P-decorated bcc Mo Σ11(113)[1-10] symmetric tilt GB, with 1.01 solute atoms per square nanometre
functional: DFT-r2SCAN
remark: this method missed its lab check
segregation energy at the most stable site, relative to the most stable site in bulk Mo (negative = bound): -2.22 eV